When Ir2 Te2 Zr7 [Imm2] is calculated with DFT-r2SCAN, the average volume per atom is 22 Å^3/atom. We ran RPBE on the (010) surface of Mn5Fe [Cmmm] and found that its RPBE ΔE_ads(*H) is -0.59 eV, its OH adsorption energy (RPBE) is -0.91 eV and its E_ads(H) − E_ads(OH) (RPBE) is 0.33 eV.